Q: What does DD-PBE0 on HSE06 geometries give for interstitial Ti in wurtzite GaN (P63mc) (charge +3, spin 1/2, about Cs symmetry, nucleus: Ga with 4 N at 1.93 to 2.10 Å, 6.31 Å from the atom with the most spin) (remark: rough, as it's sensitive to the k-mesh; the isotropic part lacks core polarization)?
A: The isotropic ⁶⁹Ga hyperfine coupling a is 5.31 MHz and the axial ⁶⁹Ga hyperfine coupling b (A∥ = a + 2b) is 0.49 MHz.